{"compound": "MgPd8Ga2", "space_group": "C2/m", "method": "DFT-r2SCAN", "mean interband ε2 from 800 to 2500 nm": 36}
{"compound": "BiGaPd6Ba2", "space_group": "C2/m", "method": "DFT-r2SCAN", "mean interband ε2 from 800 to 2500 nm": 26}